Calculated properties

Q: What does GGA-PBEsol give for Cd4SnSiO8 [P2/m] (remark: doubtful: the cell and its end members may not have kept one structure)?
A: The energy of mixing ΔE_mix (reference states: Cd2SnO4 and Cd2SiO4, both in space group Pbam) is 23.41 meV/atom.